Relaxed structures from a DFT study of interstitial H near the interface of SiO2 on relaxed Si0.25Ge0.75(001)

They can include metastable forms and reference structures, such as a clean host or a free molecule. Learned potentials proposed many of the starting structures, and made any amorphous part.

A periodic cell (Ge70H5O72Si66, net moment 1 μB), relaxed in r2SCAN:
213
Lattice="11.2212 0 0 0 11.2212 0 0.0683 0.5976 30.4881" pbc="T T T"
O 10.59 5.562 0.099
O 11.145 0.322 0.338
O 3.58 11.131 0.433
Ge 6.683 1.182 0.498
Ge 1.681 7.429 0.476
O 5.381 9.309 0.46
Si 4.806 4.825 0.705
Si 6.69 6.388 0.713
Si 0.976 1.491 0.803
Si 10.091 10.38 0.818
Si 9.643 4.499 0.885
Si 5.897 8.375 1.71
Si 2.767 0.383 1.81
Ge 5.68 2.945 1.924
Ge 2.918 5.82 1.862
Ge 8.354 0.195 2.025
Ge 0.11 8.653 1.952
Ge 11.057 3.038 2.099
Ge 8.32 5.761 2.313
Ge 4.178 1.61 3.316
Ge 1.466 4.406 3.316
Ge 4.313 7.268 3.276
Ge 7.063 9.824 3.316
Ge 1.593 10.031 3.309
Ge 9.872 7.282 3.412
Ge 9.719 1.602 3.515
Ge 7.024 4.202 3.581
Ge 0.046 0.138 4.741
Si 2.837 3.012 4.747
Si 2.927 8.623 4.735
Ge 5.592 11.31 4.667
Ge 0.04 5.785 4.756
Ge 5.58 5.753 4.787
Si 8.495 8.623 4.825
Si 8.442 2.946 4.983
Ge 1.445 1.6 6.126
Ge 1.483 7.215 6.101
Ge 7.075 7.177 6.14
Si 4.248 9.974 6.143
Ge 6.99 1.49 6.169
Si 4.185 4.368 6.167
Si 9.867 4.394 6.191
Si 9.873 9.99 6.181
Ge 2.878 0.172 7.528
Ge 5.599 2.966 7.541
Ge 0.06 8.588 7.549
Ge 5.65 8.603 7.54
Ge 8.461 0.147 7.571
Ge 0.048 3.009 7.555
Ge 2.831 5.779 7.551
Ge 8.472 5.778 7.579
Ge 4.22 1.588 9.007
Ge 9.809 1.648 8.963
Ge 7.051 4.344 8.977
Ge 1.451 4.374 9.001
Ge 4.24 7.193 8.968
Ge 9.846 7.211 9.009
Ge 1.533 9.937 8.968
Ge 7.069 9.963 9.003
H 10.2 10.301 9.21
Ge 11.108 11.232 10.286
Si 2.838 2.988 10.389
Si 8.455 2.998 10.392
Ge 5.601 5.738 10.372
Ge 11.217 5.74 10.402
Si 2.89 8.567 10.4
Si 8.428 8.58 10.411
Ge 5.642 11.377 10.402
Ge 1.441 1.588 11.76
Ge 7.085 1.597 11.791
Si 9.818 4.337 11.784
Si 4.203 4.356 11.767
Ge 1.452 7.155 11.758
Ge 7.017 7.166 11.764
Si 9.769 9.925 11.808
Si 4.25 9.957 11.761
Ge 8.414 5.722 13.149
Ge 11.183 8.524 13.115
Ge 2.891 11.375 13.131
Ge 5.651 3.047 13.161
Ge 11.233 2.99 13.201
Ge 2.821 5.708 13.204
Ge 5.588 8.561 13.192
Ge 8.468 11.368 13.213
Ge 1.391 9.955 14.424
Ge 4.326 1.598 14.569
Ge 9.839 1.601 14.645
Ge 9.827 7.073 14.568
Ge 4.135 7.18 14.636
Ge 7.073 9.91 14.593
Ge 1.442 4.326 14.72
Ge 6.992 4.455 14.686
Si 8.505 8.521 15.94
Si 2.664 8.592 15.92
Si 2.879 2.863 16.044
Si 8.424 3.021 15.992
Ge 0.081 11.342 15.958
Ge 5.743 11.361 16.001
Ge 11.239 5.801 16.141
Ge 5.56 5.916 16.145
Ge 3.764 10.364 17.041
Si 2.037 0.854 17.133
Si 10.309 9.505 17.112
Si 7.212 1.545 17.337
Si 0.836 7.827 17.254
Si 4.262 4.292 17.384
Si 7.054 7.384 17.435
Ge 9.898 4.202 17.5
H 10.911 3.152 17.982
O 8.423 0.893 18.274
O 7.733 6.271 18.4
Si 5.553 2.667 18.545
O 3.295 5.073 18.506
O 6.486 8.548 18.464
H 3.967 10.009 18.51
O 9.896 9.932 18.654
O 1.861 0.804 18.794
O 1.033 7.706 18.904
O 4.367 1.615 18.987
Si 8.884 5.508 19.237
Si 9.011 11.081 19.374
Si 2.929 1.589 19.729
O 0.891 5.224 19.665
Si 2.38 4.625 19.769
O 9.947 6.623 19.77
O 2.272 3.042 19.864
O 6.244 3.179 19.919
Si 0.328 6.714 19.973
Si 6.654 9.162 19.958
O 7.708 10.381 20.042
O 9.972 0.62 20.458
O 8.165 4.84 20.536
O 5.213 9.698 20.503
Si 6.716 4.271 20.993
O 5.584 5.427 21.035
O 7.15 8.008 21.002
O 3.191 0.993 21.191
O 2.986 5.124 21.17
O 3.97 7.512 21.263
O 0.67 7.173 21.479
Si 4.228 5.979 21.704
Si 4.42 8.99 21.738
Si 10.558 11.468 21.934
O 3.127 9.825 22.206
O 10.045 9.954 22.153
O 0.947 11.449 22.183
O 6.845 3.505 22.396
Si 2.556 11.34 22.38
Si 6.939 7.986 22.612
O 5.537 8.773 22.923
O 9.906 1.245 23.018
Si 0.512 6.916 23.063
O 6.905 6.468 23.155
O 4.236 5.836 23.315
O 11.025 5.497 23.374
O 8.148 8.674 23.385
Si 9.666 9.151 23.491
O 10.762 8.012 23.723
O 3.093 0.643 23.815
O 1.941 7.002 23.796
Si 6.57 3.055 23.916
O 5.186 2.243 24.061
O 7.716 2.003 24.349
Si 9.329 1.962 24.344
O 9.844 3.47 24.34
Si 3.216 6.307 24.486
Si 10.142 5.005 24.636
Si 7.182 5.927 24.662
O 6.581 4.422 24.808
O 8.784 5.858 24.841
O 9.677 10.097 24.765
Si 4.08 1.385 24.869
O 2.8 5.01 25.337
O 3.933 7.39 25.442
O 9.82 1.237 25.708
O 3.182 2.435 25.697
O 6.53 6.996 25.704
O 4.77 11.586 25.941
O 10.99 5.144 25.998
Si 10.234 10.923 25.994
O 0.627 10.793 26.108
Si 3.221 3.878 26.4
Si 5.194 7.597 26.437
O 5.228 9.164 26.865
O 4.664 4.191 27.054
Si 4.519 10.591 27.211
O 9.589 10.302 27.344
O 2.912 10.443 27.372
Si 1.431 11.038 27.5
O 2.194 3.86 27.621
Si 10.743 5.089 27.586
O 1.333 1.39 27.814
O 5.01 6.714 27.783
O 9.239 5.596 27.933
O 10.95 3.571 28.157
Si 5.246 5.162 28.203
O 6.811 4.766 28.318
O 0.592 6.11 28.263
Si 1.186 2.881 28.392
O 5.052 11.175 28.646
Si 10.303 9.759 28.69
O 0.642 10.235 28.666
O 10.343 8.161 28.87
Si 8.08 5.442 29.047
Si 0.189 7.089 29.496
O 4.53 4.96 29.639
H 7.44 2.328 29.742
O 7.542 6.842 29.717
O 9.494 10.399 29.928
O 1.578 2.855 29.951
O 8.675 4.488 30.236
Si 5.108 11.349 30.283
H 2.755 9.048 30.434

A periodic cell (Ge70H5O72Si66, net moment 1 μB), relaxed in r2SCAN:
213
Lattice="11.2212 0 0 0 11.2212 0 0.0683 0.5976 30.4881" pbc="T T T"
O 10.59 5.584 0.098
O 11.14 0.33 0.346
O 3.59 11.169 0.402
Ge 6.693 1.193 0.489
Ge 1.689 7.432 0.468
O 5.375 9.33 0.475
Si 4.81 4.837 0.711
Si 6.693 6.406 0.725
Si 0.973 1.499 0.804
Si 10.09 10.382 0.819
Si 9.649 4.526 0.894
Si 5.893 8.393 1.722
Si 2.781 0.394 1.79
Ge 5.691 2.954 1.921
Ge 2.921 5.83 1.865
Ge 0.114 8.651 1.942
Ge 8.349 0.197 2.021
Ge 11.059 3.056 2.099
Ge 8.325 5.789 2.334
Ge 4.181 1.624 3.311
Ge 1.467 4.421 3.321
Ge 4.313 7.274 3.285
Ge 7.063 9.838 3.333
Ge 1.624 10.025 3.264
Ge 9.884 7.311 3.442
Ge 9.714 1.611 3.495
Ge 7.032 4.21 3.586
Ge 5.576 0.094 4.675
Ge 0.089 0.155 4.658
Si 2.848 3.029 4.747
Si 2.921 8.625 4.738
Ge 0.036 5.785 4.772
Ge 5.59 5.765 4.793
Si 8.512 8.674 4.859
Si 8.443 2.94 4.987
Ge 1.448 1.605 6.098
Ge 1.494 7.199 6.117
Ge 7.086 7.196 6.144
Ge 6.968 1.502 6.173
Si 4.193 4.377 6.171
Si 9.863 4.382 6.201
Si 4.228 9.978 6.152
Si 10.002 10.096 6.274
H 10.791 11.112 7.204
Ge 2.829 0.152 7.533
Ge 5.618 8.585 7.538
Ge 0.018 2.964 7.558
Ge 5.579 2.964 7.556
Ge 2.825 5.756 7.565
Ge 8.454 5.761 7.576
Ge 0.058 8.527 7.577
Ge 8.371 11.363 7.611
Ge 4.19 1.571 9.004
Ge 9.804 1.58 8.993
Ge 1.427 4.345 8.998
Ge 7.043 4.335 8.986
Ge 4.213 7.19 8.98
Ge 9.824 7.174 9.017
Ge 7.012 9.931 9.023
Ge 1.453 9.952 8.998
Si 2.835 2.989 10.397
Si 8.46 2.982 10.394
Ge 11.212 5.725 10.411
Ge 5.602 5.75 10.378
Si 2.859 8.585 10.401
Si 8.429 8.581 10.397
Ge 5.616 11.38 10.418
Ge 11.227 11.367 10.393
Si 9.8 9.959 11.738
Ge 1.448 1.599 11.787
Ge 7.074 1.601 11.792
Si 9.813 4.326 11.793
Si 4.204 4.361 11.766
Ge 1.447 7.151 11.757
Ge 7.024 7.175 11.772
Si 4.231 9.956 11.773
Ge 11.173 8.539 13.085
Ge 11.236 2.997 13.218
Ge 5.646 3.052 13.164
Ge 2.82 5.71 13.204
Ge 8.416 5.724 13.152
Ge 5.587 8.568 13.195
Ge 2.891 11.384 13.154
Ge 8.477 11.363 13.183
Ge 1.379 9.953 14.42
Ge 4.328 1.605 14.58
Ge 9.835 1.595 14.637
Ge 9.828 7.089 14.556
Ge 4.134 7.181 14.635
Ge 7.081 9.919 14.582
Ge 1.441 4.336 14.727
Ge 6.989 4.459 14.685
Si 8.504 8.528 15.935
Si 2.658 8.593 15.915
Si 8.422 3.02 15.985
Ge 0.075 11.342 15.958
Ge 5.75 11.366 15.998
Si 2.877 2.87 16.051
Ge 11.236 5.815 16.133
Ge 5.558 5.919 16.147
Ge 3.764 10.367 17.031
Si 2.034 0.857 17.129
Si 10.306 9.507 17.115
Si 7.213 1.55 17.338
Si 0.833 7.832 17.255
Si 4.263 4.296 17.388
Si 7.054 7.391 17.432
Ge 9.897 4.208 17.487
H 10.917 3.164 17.969
O 8.425 0.898 18.274
O 7.734 6.279 18.396
Si 5.55 2.667 18.546
O 3.299 5.082 18.51
O 6.486 8.554 18.462
H 3.964 10.009 18.5
O 9.889 9.931 18.656
O 1.859 0.803 18.791
O 1.032 7.707 18.904
O 4.366 1.608 18.98
Si 8.883 5.508 19.229
Si 9.009 11.084 19.374
Si 2.929 1.587 19.723
O 0.893 5.224 19.664
Si 2.383 4.627 19.769
O 9.947 6.619 19.77
O 2.277 3.044 19.856
O 6.231 3.174 19.928
Si 0.328 6.712 19.972
Si 6.652 9.168 19.956
O 7.703 10.389 20.042
O 9.972 0.623 20.457
O 8.161 4.836 20.524
O 5.209 9.7 20.501
Si 6.714 4.272 20.991
O 5.585 5.432 21.035
O 7.15 8.015 21.001
O 3.19 0.996 21.188
O 2.986 5.123 21.173
O 3.967 7.514 21.265
O 0.671 7.172 21.477
Si 4.228 5.981 21.704
Si 4.418 8.994 21.737
Si 10.558 11.471 21.933
O 3.125 9.829 22.208
O 10.046 9.956 22.152
O 0.947 11.455 22.183
O 6.853 3.513 22.397
Si 2.555 11.345 22.379
Si 6.938 7.992 22.611
O 5.535 8.777 22.921
O 9.903 1.248 23.016
Si 0.511 6.916 23.061
O 6.905 6.474 23.153
O 4.236 5.838 23.316
O 11.027 5.497 23.373
O 8.146 8.682 23.385
Si 9.667 9.153 23.49
O 10.759 8.01 23.719
O 3.092 0.652 23.813
O 1.94 7.004 23.796
Si 6.571 3.061 23.915
O 5.186 2.251 24.055
Si 9.328 1.966 24.342
O 9.842 3.473 24.34
O 7.715 2.007 24.351
Si 3.217 6.311 24.485
Si 10.14 5.008 24.635
Si 7.181 5.931 24.66
O 6.58 4.427 24.808
O 8.783 5.862 24.837
O 9.684 10.097 24.765
Si 4.082 1.392 24.866
O 2.803 5.014 25.34
O 3.933 7.396 25.44
O 9.824 1.24 25.704
O 3.189 2.44 25.701
O 6.529 7 25.702
O 4.774 11.591 25.933
O 10.984 5.15 25.999
Si 10.24 10.928 25.991
O 0.633 10.798 26.107
Si 3.225 3.884 26.404
Si 5.194 7.603 26.433
O 5.23 9.17 26.858
O 4.665 4.199 27.063
Si 4.526 10.598 27.205
O 9.594 10.312 27.342
O 2.919 10.457 27.374
Si 1.436 11.047 27.499
O 2.193 3.866 27.622
Si 10.739 5.095 27.587
O 1.331 1.399 27.811
O 5.01 6.724 27.782
O 9.237 5.606 27.941
O 10.946 3.576 28.155
Si 5.245 5.175 28.208
O 6.81 4.781 28.332
O 0.593 6.113 28.261
Si 1.183 2.888 28.39
O 5.071 11.176 28.638
Si 10.308 9.769 28.687
O 0.647 10.245 28.667
O 10.351 8.171 28.861
Si 8.079 5.46 29.058
Si 0.195 7.099 29.489
O 4.528 4.977 29.645
H 7.46 2.341 29.739
O 7.544 6.862 29.727
O 9.497 10.405 29.926
O 1.571 2.862 29.95
O 8.673 4.513 30.254
Si 5.12 11.364 30.273
H 2.757 9.061 30.435

A periodic cell (Ge70H5O72Si66, net moment 1 μB), relaxed in r2SCAN:
213
Lattice="11.2212 0 0 0 11.2212 0 0.0683 0.5976 30.4881" pbc="T T T"
O 10.593 5.554 0.097
O 11.155 0.308 0.352
O 3.587 11.123 0.428
Ge 6.693 1.167 0.488
Ge 1.69 7.417 0.468
O 5.384 9.296 0.456
Si 4.815 4.81 0.709
Si 6.697 6.376 0.719
Si 0.983 1.483 0.809
Si 10.099 10.365 0.823
Si 9.65 4.488 0.883
Si 5.898 8.366 1.71
Si 2.778 0.375 1.808
Ge 5.701 2.929 1.922
Ge 2.924 5.811 1.857
Ge 8.356 0.181 2.022
Ge 0.117 8.628 1.951
Ge 11.062 3.032 2.104
Ge 8.328 5.745 2.318
Ge 4.199 1.597 3.312
Ge 1.47 4.411 3.316
Ge 4.314 7.255 3.276
Ge 7.064 9.813 3.316
Ge 1.601 10.014 3.295
Ge 9.879 7.258 3.424
Ge 9.715 1.592 3.508
Ge 7.043 4.188 3.594
Ge 0.037 0.116 4.713
Si 2.855 3.015 4.721
Si 2.933 8.618 4.733
Ge 5.601 11.297 4.68
Ge 5.586 5.739 4.789
Ge 0.046 5.764 4.79
Si 8.493 8.604 4.822
Si 8.469 2.934 5.006
Ge 1.482 1.558 6.051
Ge 7.093 7.147 6.143
Ge 1.481 7.234 6.111
Si 4.26 9.948 6.15
Ge 6.996 1.488 6.18
Si 9.91 4.343 6.237
Si 4.184 4.363 6.169
Si 9.864 9.978 6.168
Ge 2.836 5.799 7.546
Ge 5.658 8.575 7.538
Ge 2.865 11.365 7.514
Ge 5.59 2.959 7.552
Ge 8.491 5.739 7.585
Ge 0.036 8.599 7.559
Ge 8.444 11.333 7.567
Ge 0.185 2.829 7.723
H 1.192 1.84 8.646
Ge 9.763 1.55 9.029
Ge 4.181 1.591 9
Ge 7.037 4.345 8.986
Ge 1.463 4.452 9.039
Ge 4.225 7.212 8.981
Ge 9.821 7.216 9.005
Ge 1.445 10 8.991
Ge 7.04 9.957 9.006
Si 2.838 3.024 10.402
Si 8.434 2.985 10.398
Ge 5.599 5.761 10.382
Ge 11.196 5.78 10.421
Si 2.846 8.604 10.386
Si 8.424 8.599 10.401
Ge 5.619 11.391 10.399
Ge 11.215 11.374 10.426
Ge 1.448 1.625 11.785
Ge 7.064 1.601 11.803
Si 9.813 4.335 11.781
Si 4.216 4.367 11.782
Ge 1.452 7.176 11.771
Ge 7.022 7.186 11.771
Si 4.229 9.972 11.757
Si 9.802 9.952 11.76
Ge 8.415 5.729 13.148
Ge 11.175 8.544 13.11
Ge 2.893 11.399 13.146
Ge 11.235 3.014 13.22
Ge 5.652 3.06 13.18
Ge 2.824 5.722 13.208
Ge 5.579 8.579 13.189
Ge 8.476 11.367 13.19
Ge 1.384 9.971 14.425
Ge 4.327 1.612 14.585
Ge 9.834 1.608 14.638
Ge 9.827 7.086 14.564
Ge 4.133 7.195 14.639
Ge 7.075 9.924 14.584
Ge 1.441 4.349 14.73
Ge 6.996 4.468 14.694
Si 8.5 8.53 15.935
Si 2.658 8.605 15.92
Si 8.425 3.027 15.994
Ge 0.074 11.355 15.961
Ge 5.747 11.371 16.002
Si 2.874 2.879 16.053
Ge 11.235 5.819 16.144
Ge 5.558 5.928 16.149
Ge 3.763 10.376 17.039
Si 2.032 0.866 17.134
Si 10.304 9.515 17.111
Si 7.211 1.554 17.341
Si 0.831 7.84 17.258
Si 4.261 4.303 17.39
Si 7.054 7.394 17.435
Ge 9.901 4.21 17.5
H 10.919 3.166 17.984
O 8.419 0.903 18.282
O 7.736 6.281 18.399
Si 5.549 2.673 18.547
O 3.299 5.085 18.516
O 6.486 8.556 18.465
H 3.964 10.019 18.508
O 9.885 9.936 18.653
O 1.857 0.809 18.795
O 1.028 7.717 18.908
O 4.364 1.618 18.986
Si 8.883 5.514 19.236
Si 9.006 11.086 19.377
Si 2.927 1.593 19.729
O 0.892 5.232 19.665
Si 2.38 4.631 19.773
O 9.946 6.626 19.777
O 2.272 3.048 19.862
O 6.238 3.179 19.925
Si 0.327 6.72 19.976
Si 6.652 9.167 19.96
O 7.704 10.387 20.048
O 9.971 0.62 20.461
O 8.16 4.843 20.533
O 5.209 9.699 20.505
Si 6.714 4.273 20.995
O 5.582 5.428 21.039
O 7.148 8.011 21.003
O 3.189 0.998 21.192
O 2.982 5.124 21.179
O 3.966 7.512 21.268
O 0.672 7.175 21.482
Si 4.226 5.98 21.709
Si 4.418 8.991 21.74
Si 10.558 11.465 21.936
O 3.125 9.827 22.207
O 10.048 9.95 22.155
O 0.947 11.451 22.185
O 6.85 3.507 22.398
Si 2.555 11.342 22.38
Si 6.937 7.987 22.613
O 5.534 8.773 22.925
O 9.903 1.24 23.022
Si 0.511 6.913 23.065
O 6.905 6.469 23.155
O 4.235 5.836 23.321
O 11.027 5.493 23.372
O 8.146 8.677 23.385
Si 9.666 9.148 23.492
O 10.758 8.005 23.725
O 3.093 0.644 23.815
O 1.939 7 23.802
Si 6.571 3.055 23.916
O 5.185 2.244 24.06
Si 9.327 1.958 24.346
O 9.844 3.465 24.34
O 7.714 2.002 24.352
Si 3.215 6.303 24.491
Si 10.143 5.001 24.634
Si 7.183 5.925 24.661
O 6.581 4.422 24.808
O 8.785 5.855 24.838
O 9.679 10.092 24.767
Si 4.082 1.383 24.869
O 2.799 5.004 25.34
O 3.932 7.384 25.45
O 9.818 1.234 25.711
O 3.186 2.43 25.702
O 6.531 6.993 25.705
O 4.774 11.582 25.937
O 10.991 5.139 25.996
Si 10.235 10.921 25.995
O 0.629 10.792 26.108
Si 3.224 3.874 26.403
Si 5.196 7.592 26.44
O 5.231 9.159 26.864
O 4.667 4.189 27.055
Si 4.523 10.586 27.207
O 9.593 10.297 27.346
O 2.916 10.439 27.367
Si 1.435 11.033 27.498
O 2.199 3.854 27.627
Si 10.745 5.082 27.584
O 1.337 1.384 27.817
O 5.017 6.71 27.788
O 9.242 5.59 27.933
O 10.952 3.563 28.154
Si 5.252 5.157 28.204
O 6.816 4.758 28.319
O 0.596 6.101 28.26
Si 1.189 2.875 28.393
O 5.056 11.168 28.643
Si 10.309 9.752 28.689
O 0.648 10.227 28.664
O 10.349 8.154 28.868
Si 8.085 5.433 29.049
Si 0.193 7.08 29.492
O 4.538 4.95 29.642
H 7.454 2.307 29.732
O 7.549 6.831 29.723
O 9.503 10.39 29.93
O 1.575 2.849 29.955
O 8.682 4.477 30.235
Si 5.114 11.338 30.279
H 2.758 9.043 30.43

A periodic cell (Ge70H5O72Si66, charge +1), relaxed in r2SCAN:
213
Lattice="11.2212 0 0 0 11.2212 0 0.0683 0.5976 30.4881" pbc="T T T"
O 10.578 5.568 0.108
O 11.119 0.319 0.339
O 5.369 9.291 0.45
O 3.572 11.113 0.427
Ge 6.67 1.166 0.484
Ge 1.674 7.42 0.458
Si 4.795 4.811 0.692
Si 6.681 6.367 0.7
Si 0.96 1.482 0.786
Si 10.075 10.364 0.804
Si 9.639 4.483 0.869
Si 5.882 8.356 1.694
Si 2.747 0.37 1.788
Ge 2.906 5.81 1.848
Ge 5.671 2.929 1.91
Ge 0.101 8.639 1.934
Ge 8.338 0.179 2.011
Ge 11.056 3.034 2.094
Ge 8.304 5.726 2.3
Ge 4.15 1.606 3.288
Ge 1.46 4.406 3.316
Ge 4.297 7.254 3.267
Ge 7.044 9.809 3.295
Ge 1.579 10.018 3.294
Ge 9.862 7.248 3.377
Ge 9.706 1.592 3.49
Ge 7.009 4.181 3.579
Ge 5.541 11.284 4.625
Ge 0.038 0.143 4.717
Si 2.831 3.006 4.74
Si 2.91 8.614 4.726
Ge 5.564 5.736 4.775
Ge 0.03 5.781 4.758
Si 8.47 8.573 4.779
Si 8.446 2.928 4.974
Ge 6.921 1.499 6.103
Ge 1.45 1.583 6.117
Ge 1.471 7.22 6.112
Ge 7.06 7.153 6.128
Si 9.886 9.921 6.102
Si 4.22 9.966 6.14
Si 4.178 4.36 6.168
Si 9.853 4.388 6.191
Ge 8.221 11.095 7.344
Ge 2.856 0.157 7.539
Ge 0.099 3.046 7.529
Ge 5.61 8.565 7.518
Ge 5.585 2.958 7.557
Ge 2.833 5.784 7.552
Ge 8.463 5.77 7.575
Ge 0.035 8.587 7.564
H 9.06 0.96 8.263
Ge 4.202 1.581 9.013
Ge 7.059 4.339 8.978
Ge 1.471 4.396 9.025
Ge 4.221 7.189 8.986
Ge 9.836 7.195 9.007
Ge 6.993 9.896 9.041
Ge 1.468 9.973 8.991
Ge 10.094 1.818 9.223
Si 2.859 3.004 10.411
Ge 5.62 5.754 10.383
Ge 11.226 5.759 10.419
Si 2.866 8.593 10.398
Si 8.449 8.581 10.405
Ge 5.634 11.397 10.417
Si 8.463 3.043 10.458
Ge 0.09 11.35 10.481
Ge 1.502 1.632 11.845
Ge 7.096 1.6 11.812
Si 4.225 4.375 11.782
Si 9.841 4.378 11.834
Ge 1.464 7.17 11.772
Ge 7.035 7.185 11.783
Si 4.245 9.971 11.771
Si 9.802 9.968 11.762
Ge 11.191 8.553 13.102
Ge 0.034 3.023 13.248
Ge 5.668 3.065 13.177
Ge 2.836 5.724 13.217
Ge 8.427 5.755 13.184
Ge 5.595 8.579 13.2
Ge 2.933 11.395 13.186
Ge 8.494 11.375 13.211
Ge 1.398 9.971 14.433
Ge 4.362 1.619 14.606
Ge 9.848 7.109 14.581
Ge 4.149 7.194 14.648
Ge 7.091 9.925 14.595
Ge 9.852 1.613 14.659
Ge 7.007 4.471 14.704
Ge 1.464 4.355 14.753
Si 2.672 8.605 15.925
Si 8.438 3.034 16.006
Si 8.518 8.542 15.951
Ge 0.094 11.356 15.97
Ge 5.771 11.371 16.017
Si 2.901 2.883 16.066
Ge 11.251 5.826 16.157
Ge 5.571 5.929 16.159
Ge 3.781 10.375 17.042
Si 2.054 0.868 17.138
Si 10.32 9.521 17.128
Si 0.848 7.847 17.27
Si 7.227 1.558 17.353
Si 4.279 4.309 17.409
Si 7.068 7.397 17.443
Ge 9.914 4.216 17.514
H 10.937 3.169 17.977
O 8.441 0.905 18.278
O 7.747 6.276 18.395
O 3.304 5.097 18.514
O 6.497 8.56 18.463
H 3.984 10.015 18.509
Si 5.565 2.675 18.564
O 9.903 9.943 18.665
O 1.875 0.807 18.794
O 1.045 7.725 18.913
O 4.376 1.622 18.992
Si 8.893 5.523 19.25
Si 9.018 11.092 19.387
Si 2.936 1.599 19.734
O 0.898 5.241 19.663
O 2.276 3.054 19.841
Si 2.385 4.638 19.774
O 9.957 6.641 19.77
O 6.271 3.174 19.932
Si 0.338 6.73 19.982
Si 6.659 9.171 19.962
O 7.708 10.394 20.041
O 9.978 0.632 20.465
O 8.171 4.856 20.544
O 5.213 9.699 20.498
Si 6.727 4.275 21.007
O 5.585 5.42 21.035
O 7.156 8.013 21
O 3.189 1.009 21.197
O 2.988 5.122 21.18
O 3.976 7.51 21.26
O 0.679 7.189 21.484
Si 4.232 5.979 21.71
Si 4.421 8.99 21.735
Si 10.561 11.472 21.942
O 3.126 9.827 22.193
O 10.042 9.958 22.15
O 0.95 11.45 22.186
O 6.861 3.509 22.408
Si 2.557 11.341 22.38
Si 6.94 7.987 22.612
O 5.538 8.776 22.919
O 9.908 1.247 23.025
Si 0.515 6.927 23.069
O 6.901 6.468 23.152
O 4.24 5.839 23.32
O 11.025 5.508 23.365
O 8.152 8.669 23.385
Si 9.666 9.156 23.491
O 10.769 8.024 23.73
O 3.099 0.636 23.814
O 1.945 7.007 23.799
Si 6.575 3.055 23.927
O 5.19 2.244 24.065
Si 9.333 1.967 24.35
O 9.847 3.475 24.335
O 7.72 2.005 24.364
Si 3.216 6.304 24.488
Si 10.143 5.011 24.626
Si 7.183 5.928 24.66
O 6.582 4.425 24.815
O 8.785 5.862 24.834
O 9.666 10.109 24.759
Si 4.083 1.381 24.866
O 2.792 5.002 25.329
O 3.932 7.379 25.455
O 9.833 1.245 25.714
O 3.178 2.425 25.695
O 6.533 6.996 25.705
O 4.768 11.579 25.938
O 10.992 5.151 25.988
Si 10.232 10.927 25.989
O 0.625 10.78 26.107
Si 3.214 3.871 26.39
Si 5.197 7.591 26.439
O 5.229 9.156 26.869
O 4.657 4.186 27.046
Si 4.516 10.582 27.202
O 9.583 10.302 27.338
O 2.91 10.429 27.374
Si 1.429 11.024 27.496
O 2.189 3.852 27.615
Si 10.738 5.077 27.571
O 1.333 1.376 27.817
O 5.021 6.707 27.789
O 9.234 5.586 27.923
O 10.94 3.557 28.136
Si 5.241 5.151 28.194
O 6.803 4.742 28.322
O 0.584 6.089 28.268
Si 1.178 2.871 28.375
O 5.048 11.169 28.64
Si 10.296 9.75 28.676
O 0.636 10.225 28.667
O 10.335 8.151 28.86
Si 8.077 5.422 29.034
Si 0.174 7.078 29.485
O 4.52 4.945 29.632
H 7.437 2.318 29.738
O 7.542 6.82 29.716
O 1.556 2.854 29.942
O 9.482 10.379 29.921
O 8.681 4.466 30.22
Si 5.097 11.332 30.27
H 2.754 9.04 30.435
